First-principles data

[SevenNet-0 (machine-learned potential)] L21 NbCo2Al: lowest optical phonon at the zone centre (negative if imaginary) = 40.98 cm⁻¹
[rVV10] trigonal TiSnPt3Se10 (#156), 1.5 GPa: lowest optical phonon at the zone centre (negative if imaginary) = 19.74 cm⁻¹
[vdW-DF-C09] CuHg2InSe4 (I-4): lowest optical phonon at the zone centre (negative if imaginary) = 14.31 cm⁻¹
[PET-OMat-S (machine-learned potential)] tetragonal CoNi3Ga4Ge4 (#121), -2.4% [110] uniaxial strain: lowest optical phonon at the zone centre (negative if imaginary) = 80.27 cm⁻¹
[PBEsol] tetragonal In2SSe2 (#109): lowest optical phonon at the zone centre (negative if imaginary) = 35.10 cm⁻¹, mean electronic relative permittivity = 5.468, long-wavelength refractive index (mean over directions) = 2.338
[rVV10] trigonal SnB2O3Cl2 (#157): lowest optical phonon at the zone centre (negative if imaginary) = 50.23 cm⁻¹
[PBEsol] trigonal LaAgCdSb2 (#156), 1 GPa: lowest optical phonon at the zone centre (negative if imaginary) = 43.55 cm⁻¹
[r2SCAN] orthorhombic TaNi5 (#65), in the VNi5 lattice: lowest optical phonon at the zone centre (negative if imaginary) = 168.5 cm⁻¹